CN* on Al/Co-terminated CoAl(110), cell cross-section 0.91 nm^2 | rev-vdW-DF2 (remark: may be far too high, as forms that rebuild the surface were set aside) | work function for an areal density of 12.1 adsorbates per nm² 7.89 eV | layer-averaged Bader charge of the adsorbates at a surface density of 12.1 nm⁻² -0.92 e
initially bare Cu(110), after adsorbing 22.3 F per nm², 0.72 nm² cell | r2SCAN+rVV10 (remark: a rebuilt layer, which a real surface needn't reach; this method missed its lab check on level shifts) | work function (WF) 6.46 eV | work function shift with respect to the unmodified surface 1.91 eV
pseudomorphic Ni film on Al(110), 2 atomic layers thick | r2SCAN+rVV10 | work function (WF) 4.23 eV | shortest interfacial bond length to substrate Al 2.33 angstrom | surface-layer spin moment per atom, magnitude, from Hirshfeld analysis 0.64 μ_B | surface-layer d-band centre with respect to the Fermi level -1.47 eV
atomic boron overlayer on the nickel (111) surface, cell cross-section 0.85 nm^2 | rev-vdW-DF2 (remark: the surface itself rearranges; lies above a mixture of thinner and denser layers in rev-vdW-DF2) | work function for an areal density of 4.7 adsorbates per nm² 4.99 eV | layer-averaged Bader charge of the adsorbates at a surface density of 4.7 nm⁻² -0.06 e
adsorbed NO layer on Si-terminated h-MoSi₂(10-11), cell cross-section 1.07 nm^2 | rev-vdW-DF2 (remark: the surface itself rearranges; at best metastable in rev-vdW-DF2; a structure isn't fully relaxed) | work function for an areal density of 10.3 adsorbates per nm² 6.67 eV | layer-averaged Bader charge of the adsorbates at a surface density of 10.3 nm⁻² -1.75 e
layer of adsorbed SiF on silicon-terminated Mo₅Si₃ (110), cell cross-section 1.01 nm^2 | rev-vdW-DF2 (remark: lies above a mixture of thinner and denser layers in rev-vdW-DF2) | work function for an areal density of 6.0 adsorbates per nm² 5.80 eV | layer-averaged Bader charge of the adsorbates at a surface density of 6.0 nm⁻² -0.05 e
layer of C₆H₆ adsorbed on the silicon/titanium-terminated (131) face of TiSi₂ in the C54 structure (indexed with a < b < c), cell cross-section 1.84 nm^2 | rev-vdW-DF2 (remark: at best metastable in rev-vdW-DF2; a forced packing, past saturation) | work function for an areal density of 3.3 adsorbates per nm² 3.33 eV | layer-averaged Bader charge of the adsorbates at a surface density of 3.3 nm⁻² -0.38 e
Au in Fm-3m, free-standing 1.75 nm thick (110) film, 12 atomic layers | PBEsol on rescaled r2SCAN geometries (remark: this method missed its lab check on elements' work functions) | WF 5.11 eV
layer of adsorbed C5H5 on the Ni/Si-terminated NiSi(111) slab, cell cross-section 1.16 nm^2 | rev-vdW-DF2 | work function for an areal density of 0.9 adsorbates per nm² 4.27 eV | layer-averaged Bader charge of the adsorbates at a surface density of 0.9 nm⁻² -1.73 e | work function for an areal density of 1.7 adsorbates per nm² 3.81 eV | layer-averaged Bader charge of the adsorbates at a surface density of 1.7 nm⁻² -1.77 e | work function for an areal density of 2.6 adsorbates per nm² 3.63 eV | layer-averaged Bader charge of the adsorbates at a surface density of 2.6 nm⁻² -1.79 e
ScAl₃ in No. 221, unsupported (110) film with a thickness of 0.72 nm, made, 5 atomic planes, Al termination on each side, ordered Cl adsorption on the top surface at 4.2 atoms nm⁻² | RPBE on rescaled r2SCAN geometries (remark: this method missed its lab check on elements' work functions) | average work function of the top and bottom surfaces 4.13 eV
SiF adsorbed on Mo(110), cell cross-section 1.12 nm^2 | rev-vdW-DF2 | work function for an areal density of 8.9 adsorbates per nm² 6.32 eV | layer-averaged Bader charge of the adsorbates at a surface density of 8.9 nm⁻² -0.14 e | work function for an areal density of 10.7 adsorbates per nm² 6.40 eV | layer-averaged Bader charge of the adsorbates at a surface density of 10.7 nm⁻² -0.12 e | work function for an areal density of 12.5 adsorbates per nm² 6.48 eV | layer-averaged Bader charge of the adsorbates at a surface density of 12.5 nm⁻² -0.11 e
bare Pt(111) following oxygen adsorption, 15.0 × 10¹⁴ cm⁻² O added, 0.80 nm^2 surface supercell | RPBE//r2SCAN+rVV10 (remark: a rebuilt layer, which a real surface needn't reach; r2SCAN+rVV10 missed its lab check on level shifts; r2SCAN+rVV10's magnetism here may be an artefact) | work function (WF) 5.87 eV | work function shift with respect to the unmodified surface 0.37 eV